Calculated properties

Q: What does harmonic transition-state theory on r2SCAN+rVV10//rev-vdW-DF2 give for the splitting of CH2CHN(CH2)CH2* into CH2CHNCH2* and CH2* on the NiSi2(111) surface with silicon as the outermost layer (remark: the same calculation in rev-vdW-DF2 missed its lab check on barriers)?
A: The log10(k_f/s⁻¹) at 200 °C is -1.1, the log10(k_f/s⁻¹) at 300 °C is 1.5, the log10(k_f/s⁻¹) at 400 °C is 3.4 and the log10 of the reverse rate constant in s⁻¹ at 300 °C, per site at unit coverages is 5.2.

Task: estimate the harmonic transition-state theory on optB88-vdW//rev-vdW-DF2 result for the reaction TaNF2* → TaF2* + N* on N-terminated ε-TaN(10-11) (remark: the same calculation in rev-vdW-DF2 missed its lab check on barriers; the saddle has no imaginary mode on a rigid slab).
Answer: log10(k_f/s⁻¹) at 200 °C -1.5, log10(k_f/s⁻¹) at 300 °C 1.0, log10(k_f/s⁻¹) at 400 °C 2.8 and log10 of the reverse rate constant in s⁻¹ at 300 °C, per site at unit coverages 8.9

Task: estimate the harmonic transition-state theory on rev-vdW-DF2 result for the reaction Mo(CO)6* → Mo(CO)5* + CO* on Si-terminated tetragonal MoSi2(112) precovered with 15.7 Si per nm² (slab cell with a surface area of 1.65 nm²) (remark: this method missed its lab check on clean surfaces' barriers; the surface itself rearranges; the layer rearranges into a lower form than its reference; the barrier may be far too high, as the path may not begin at the reactant's lowest pose; the search may have missed a lower arrangement of the layer; the layer is metastable; the barrier may be far too high, as the top wasn't joined to the reactant; no saddle, as the path falls straight to the products).
Answer: log10(k_f/s⁻¹) at 200 °C 6.3, log10(k_f/s⁻¹) at 300 °C 7.3, log10(k_f/s⁻¹) at 400 °C 8.0 and log10 of the reverse rate constant in s⁻¹ at 300 °C, per site at unit coverages 4.6

Q: What does harmonic transition-state theory on r2SCAN+rVV10//rev-vdW-DF2 give for the reaction Rh(acac)2* → Rh(acac)* + acac* on Si-terminated MnP-type RhSi(011) (axes b < a < c) (acac: acetylacetonate) (remark: the same calculation in rev-vdW-DF2 missed its lab check on barriers)?
A: The log10(k_f/s⁻¹) at 200 °C is 6.3, the log10(k_f/s⁻¹) at 300 °C is 7.4, the log10(k_f/s⁻¹) at 400 °C is 8.2 and the log10 of the reverse rate constant in s⁻¹ at 300 °C, per site at unit coverages is 3.0.

Task: estimate the harmonic transition-state theory on r2SCAN+rVV10//rev-vdW-DF2 result for the surface reaction cyclo[C(CHCH)CHCHCHCHCH](ads) → cyclo[C(CHCH)CCHCHCHCH](ads) + H(ads) on Ru(10-15) (remark: the same calculation in rev-vdW-DF2 missed its lab check on barriers).
Answer: log10(k_f/s⁻¹) at 200 °C 7.1, log10(k_f/s⁻¹) at 300 °C 8.2, log10(k_f/s⁻¹) at 400 °C 9.0 and log10 of the reverse rate constant in s⁻¹ at 300 °C, per site at unit coverages 4.7

Q: What does harmonic transition-state theory on optB88-vdW//rev-vdW-DF2 give for the reaction CF2CCHC(CF2)OH* → CF2CCHC(CF2)O* + H* on Al-terminated θ-CuAl2(001) (remark: the same calculation in rev-vdW-DF2 missed its lab check on barriers)?
A: The log10(k_f/s⁻¹) at 200 °C is 6.0, the log10(k_f/s⁻¹) at 300 °C is 7.2, the log10(k_f/s⁻¹) at 400 °C is 8.1, the log10 of the reverse rate constant in s⁻¹ at 300 °C, per site at unit coverages is -2.1 and the log10 of the fraction of gas-phase collisions with the surface that lead to reaction at 300 °C is 0.0.

Task: estimate the harmonic transition-state theory on RPBE//rev-vdW-DF2 result for the reaction MoO2Cl2* → MoOCl2* + O* on Mo(110) precovered with 7.1 CH3 per nm² (1.12 nm² cell) (remark: the saddle has no imaginary mode on a rigid slab; may be too fast, as any rise to the separated fragments isn't counted).
Answer: log10(k_f/s⁻¹) at 200 °C 12.7, log10(k_f/s⁻¹) at 300 °C 12.7, log10(k_f/s⁻¹) at 400 °C 12.7 and log10(reaction probability per collision from the gas) at 300 °C, site blocking by the layer ignored -5.6

Q: What does harmonic transition-state theory on optB88-vdW//rev-vdW-DF2 give for the reaction CoH(tmeda)Cl* → Co(tmeda)Cl* + H* on Al/Co-terminated CoAl(110) (tmeda: tetramethylethylenediamine) (remark: the same calculation in rev-vdW-DF2 missed its lab check on barriers; the program warned about an electronic state)?
A: The log10(k_f/s⁻¹) at 200 °C is 10.3, the log10(k_f/s⁻¹) at 300 °C is 10.8 and the log10(k_f/s⁻¹) at 400 °C is 11.1.

Task: estimate the harmonic transition-state theory on RPBE//rev-vdW-DF2 result for the reaction AlH(CH3)F* → AlH(CH3)* + F* on Al-terminated RuAl(100).
Answer: log10(k_f/s⁻¹) at 200 °C 3.2, log10(k_f/s⁻¹) at 300 °C 4.9, log10(k_f/s⁻¹) at 400 °C 6.2, log10 of the reverse rate constant in s⁻¹ at 300 °C, per site at unit coverages 9.5 and log10 of the fraction of gas-phase collisions with the surface that lead to reaction at 300 °C 0.0

Q: What does harmonic transition-state theory on rev-vdW-DF2 give for the reaction IrF6* + Si* → IrF5* + SiF* on Ir(211) (remark: this method missed its lab check on barriers)?
A: The 200 °C forward rate constant per site at unit coverages, log10(k/s⁻¹) is 9.7, the 300 °C forward rate constant per site at unit coverages, log10(k/s⁻¹) is 10.2, the 400 °C forward rate constant per site at unit coverages, log10(k/s⁻¹) is 10.6 and the log10 of the reverse rate constant in s⁻¹ at 300 °C, per site at unit coverages is -13.9.

Task: estimate the harmonic transition-state theory on RPBE//rev-vdW-DF2 result for the reaction Rh(acac)(cod)* → Rh(CH3C(O)CHC(CH2)O)(cod)* + H* on Rh(111) precovered with 1.3 acac per nm² (1.57 nm² cell, acac: acetylacetonate, cod: 1,5-cyclooctadiene) (remark: may be too fast, as any rise to the separated fragments isn't counted; the reactant is unbound in this method, so this means little).
Answer: log10(k_f/s⁻¹) at 200 °C 7.0, log10(k_f/s⁻¹) at 300 °C 8.0 and log10(k_f/s⁻¹) at 400 °C 8.7

Task: estimate the harmonic transition-state theory on rev-vdW-DF2 result for the reaction Ta(CH3)2Cl2* → Ta(CH3)2Cl* + Cl* on Al-terminated Al3Ta(110) (remark: this method missed its lab check on barriers).
Answer: log10(k_f/s⁻¹) at 200 °C 7.3, log10(k_f/s⁻¹) at 300 °C 8.3, log10(k_f/s⁻¹) at 400 °C 9.0 and log10 of the reverse rate constant in s⁻¹ at 300 °C, per site at unit coverages 9.7

Task: estimate the harmonic transition-state theory on RPBE//rev-vdW-DF2 result for the reaction Al(N(CH3)2)* → Al* + N(CH3)2* on Al/Rh-terminated RhAl(110).
Answer: log10(k_f/s⁻¹) at 200 °C -6.8, log10(k_f/s⁻¹) at 300 °C -3.7, log10(k_f/s⁻¹) at 400 °C -1.4 and log10 of the reverse rate constant in s⁻¹ at 300 °C, per site at unit coverages 10.3

Task: estimate the harmonic transition-state theory on optB88-vdW//rev-vdW-DF2 result for the reaction Ni(iPr-amd)2* → Ni(CH3CH(CH3)NC(CH2)NCH(CH3)CH3)(iPr-amd)* + H* on Ni/Si-terminated NiSi(111) precovered with 2.6 Si per nm² (1.54 nm² cell, iPr-amd: N,N'-diisopropylacetamidinate) (remark: the same calculation in rev-vdW-DF2 missed its lab check on clean surfaces' barriers; the surface itself rearranges; the layer rearranges into a higher form than its reference, and a lower one may exist; may be too fast, as any rise to the separated fragments isn't counted).
Answer: log10(k_f/s⁻¹) at 200 °C -11.9, log10(k_f/s⁻¹) at 300 °C -7.6 and log10(k_f/s⁻¹) at 400 °C -4.6

Q: What does harmonic transition-state theory on optB88-vdW//rev-vdW-DF2 give for the elementary step Al(CH3)2Cl* → Al(CH3)2* + Cl* on the Al-terminated (110) surface of γ-TiAl (remark: the same calculation in rev-vdW-DF2 missed its lab check on barriers)?
A: The log10(k_f/s⁻¹) at 200 °C is 10.3, the log10(k_f/s⁻¹) at 300 °C is 10.8, the log10(k_f/s⁻¹) at 400 °C is 11.1 and the log10 of the fraction of gas-phase collisions with the surface that lead to reaction at 300 °C is 0.0.

Task: estimate the harmonic transition-state theory on rev-vdW-DF2 result for the elementary step SiBrI2* + * → SiBrI* + I* on Mo3Si(110) with Si termination (remark: this method missed its lab check on barriers).
Answer: log10(k_f/s⁻¹) at 200 °C 10.8, log10(k_f/s⁻¹) at 300 °C 11.1, log10(k_f/s⁻¹) at 400 °C 11.4 and log10 of the reverse rate constant in s⁻¹ at 300 °C, per site at unit coverages 11.5

Task: estimate the harmonic transition-state theory on optB88-vdW//rev-vdW-DF2 result for the reaction cyclo[CCCHCHCH]* → CHCHCHCC* on Si-terminated PtSi(011) (axes b < a < c) (remark: the same calculation in rev-vdW-DF2 missed its lab check on barriers).
Answer: log10(k_f/s⁻¹) at 200 °C -12.6, log10(k_f/s⁻¹) at 300 °C -8.1 and log10(k_f/s⁻¹) at 400 °C -4.9

Task: estimate the harmonic transition-state theory on optB88-vdW//rev-vdW-DF2 result for the reaction SiH3N(CH3)2* → N(CH3)2* + SiH3* on Si-terminated IrSi(011) (axes b < a < c) precovered with 3.8 PF3 per nm² (slab cell with a surface area of 1.57 nm²) (remark: the same calculation in rev-vdW-DF2 missed its lab check on clean surfaces' barriers; only an estimate, as no saddle converged; may be too fast, as any rise to the separated fragments isn't counted).
Answer: log10(k_f/s⁻¹) at 200 °C -2.0, log10(k_f/s⁻¹) at 300 °C 0.7, log10(k_f/s⁻¹) at 400 °C 2.6 and log10(reaction probability per collision from the gas) at 300 °C, site blocking by the layer ignored -11.5

Task: estimate the harmonic transition-state theory on rev-vdW-DF2 result for the splitting of CH3NCNCH2* into CH3NCN* and CH2* on the CoSi2(111) surface with silicon as the outermost layer (remark: this method missed its lab check on barriers).
Answer: log10(k_f/s⁻¹) at 200 °C 3.3, log10(k_f/s⁻¹) at 300 °C 5.1, log10(k_f/s⁻¹) at 400 °C 6.3 and log10 of the reverse rate constant in s⁻¹ at 300 °C, per site at unit coverages 2.8

Q: What does harmonic transition-state theory on RPBE//rev-vdW-DF2 give for the reaction W((CH3)3CN)2(N(CH3)2)* → W((CH3)3CN)(N(CH3)2)* + (CH3)3CN* on Si-terminated tetragonal WSi2(112)?
A: The log10(k_f/s⁻¹) at 200 °C is 3.8, the log10(k_f/s⁻¹) at 300 °C is 5.5, the log10(k_f/s⁻¹) at 400 °C is 6.8 and the log10 of the reverse rate constant in s⁻¹ at 300 °C, per site at unit coverages is -1.6.

Q: What does harmonic transition-state theory on r2SCAN+rVV10//rev-vdW-DF2 give for the dissociation of adsorbed NH2NH into adsorbed NHNH and H on Mo/N-terminated β-Mo2N(001) (remark: the same calculation in rev-vdW-DF2 missed its lab check on barriers)?
A: The log10(k_f/s⁻¹) at 200 °C is 5.5, the log10(k_f/s⁻¹) at 300 °C is 6.9, the log10(k_f/s⁻¹) at 400 °C is 7.8 and the log10 of the reverse rate constant in s⁻¹ at 300 °C, per site at unit coverages is -1.0.

Q: What does harmonic transition-state theory on r2SCAN+rVV10//rev-vdW-DF2 give for the reaction W(CH3)5* → W(CH3)4* + CH3* on W(110) (remark: the same calculation in rev-vdW-DF2 missed its lab check on barriers; no saddle, as the path falls straight to the products)?
A: The log10(k_f/s⁻¹) at 200 °C is 12.6, the log10(k_f/s⁻¹) at 300 °C is 12.6, the log10(k_f/s⁻¹) at 400 °C is 12.7 and the log10 of the reverse rate constant in s⁻¹ at 300 °C, per site at unit coverages is 4.3.

Task: estimate the harmonic transition-state theory on RPBE//rev-vdW-DF2 result for the reaction Ti(NH3)I* → Ti(NH2)(HI)* on N/Ti-terminated TiN(100) (remark: the barrier may be too low, as DFT didn't follow the whole path).
Answer: log10(k_f/s⁻¹) at 200 °C -7.6, log10(k_f/s⁻¹) at 300 °C -3.9, log10(k_f/s⁻¹) at 400 °C -1.2 and base-10 logarithm of the reverse reaction rate constant in s⁻¹ at 300 °C 6.6

Q: What does harmonic transition-state theory on RPBE//rev-vdW-DF2 give for the reaction SiN(C(CH3)(NCH3))(CH3)* → Me-amd* + Si* on Sc/Si-terminated ScSi(010) (axes c < a < b) (Me-amd: N,N'-dimethylacetamidinate) (remark: the program warned about an electronic state)?
A: The log10(k_f/s⁻¹) at 200 °C is 12.2, the log10(k_f/s⁻¹) at 300 °C is 12.3, the log10(k_f/s⁻¹) at 400 °C is 12.4 and the log10 of the reverse rate constant in s⁻¹ at 300 °C, per site at unit coverages is -0.4.

Q: What does harmonic transition-state theory on r2SCAN+rVV10//rev-vdW-DF2 give for the reaction Al(CH3)2F* → Al(CH3)F* + CH3* on Al-terminated Al3Ti(110) (remark: the same calculation in rev-vdW-DF2 missed its lab check on barriers)?
A: The log10(k_f/s⁻¹) at 200 °C is 11.8, the log10(k_f/s⁻¹) at 300 °C is 11.8, the log10(k_f/s⁻¹) at 400 °C is 11.9, the log10 of the reverse rate constant in s⁻¹ at 300 °C, per site at unit coverages is 11.7 and the log10 of the fraction of gas-phase collisions with the surface that lead to reaction at 300 °C is 0.0.

Q: What does harmonic transition-state theory on r2SCAN+rVV10//rev-vdW-DF2 give for AlFI3* dissociation to AlI3* + F* on the IrAl(110) surface exposing both Al and Ir (remark: the same calculation in rev-vdW-DF2 missed its lab check on barriers; a bond is so stretched that an adsorbate may be little more than its pieces; the barrier may be far too high, as the path may not begin at the reactant's lowest pose; only an estimate, as no saddle converged)?
A: The log10(k_f/s⁻¹) at 200 °C is -6.9, the log10(k_f/s⁻¹) at 300 °C is -3.5 and the log10(k_f/s⁻¹) at 400 °C is -1.1.

Q: What does harmonic transition-state theory on rev-vdW-DF2 give for the reaction SiCl2F* → SiCl2* + F* on Si-terminated NbSi2(10-12) (remark: this method missed its lab check on barriers; the saddle has no imaginary mode on a rigid slab)?
A: The log10(k_f/s⁻¹) at 200 °C is 9.6, the log10(k_f/s⁻¹) at 300 °C is 10.1, the log10(k_f/s⁻¹) at 400 °C is 10.5 and the log10 of the reverse rate constant in s⁻¹ at 300 °C, per site at unit coverages is 11.4.

Q: What does harmonic transition-state theory on rev-vdW-DF2 give for CoH(PF3)* dissociation to Co(PF3)* + H* on the CoSi(100) surface exposing both Co and Si (remark: this method missed its lab check on barriers)?
A: The log10(k_f/s⁻¹) at 200 °C is 8.5, the log10(k_f/s⁻¹) at 300 °C is 9.4, the log10(k_f/s⁻¹) at 400 °C is 10.0 and the log10 of the reverse rate constant in s⁻¹ at 300 °C, per site at unit coverages is 13.0.

Task: estimate the harmonic transition-state theory on r2SCAN+rVV10//rev-vdW-DF2 result for the reaction cyclo[CH(SiCl)CHCHCHCH]* → (Cp)* + SiCl* on Si/Ti-terminated C54-TiSi2(131) (axes a < b < c) (remark: the same calculation in rev-vdW-DF2 missed its lab check on barriers; an earlier saddle may be higher).
Answer: log10(k_f/s⁻¹) at 200 °C 9.5, log10(k_f/s⁻¹) at 300 °C 10.1, log10(k_f/s⁻¹) at 400 °C 10.6 and log10 of the reverse rate constant in s⁻¹ at 300 °C, per site at unit coverages 0.2

Task: estimate the harmonic transition-state theory on RPBE//rev-vdW-DF2 result for Al(Me-amd)(C2H5)2* → Al(Me-amd)(C2H5)* + C2H5* on the Al/Sc-terminated Al3Sc(111) surface (Me-amd: N,N'-dimethylacetamidinate) (remark: the reactant is unbound in this method, so this means little).
Answer: log10(k_f/s⁻¹) at 200 °C 6.6, log10(k_f/s⁻¹) at 300 °C 7.7 and log10(k_f/s⁻¹) at 400 °C 8.4

Q: What does harmonic transition-state theory on optB88-vdW//rev-vdW-DF2 give for the dissociation of adsorbed CH3CO into adsorbed CH3C and O on Ni(111) (remark: the same calculation in rev-vdW-DF2 missed its lab check on barriers)?
A: The log10(k_f/s⁻¹) at 200 °C is 2.6, the log10(k_f/s⁻¹) at 300 °C is 4.3, the log10(k_f/s⁻¹) at 400 °C is 5.5 and the log10 of the reverse rate constant in s⁻¹ at 300 °C, per site at unit coverages is 0.3.

Q: What does harmonic transition-state theory on optB88-vdW//rev-vdW-DF2 give for the splitting of surface-bound SiI3OC(CH3)(CHC(CH3)(O)) into surface-bound SiI2OC(CH3)(CHC(CH3)(O)) and one I adatom on the CsCl-type RuSi(110) slab terminated by Ru and Si (remark: the same calculation in rev-vdW-DF2 missed its lab check on barriers; a lower, chelated state may have been missed; it probably has a faster way to split)?
A: The log10(k_f/s⁻¹) at 200 °C is 10.5, the log10(k_f/s⁻¹) at 300 °C is 10.9 and the log10(k_f/s⁻¹) at 400 °C is 11.1.